Crystal, Symmetry, Theory, Remark, Average band velocity magnitude at EF [10⁵ m/s]
rhombohedral BaSrRhSi, R3m, LAK, doubtful, 2.802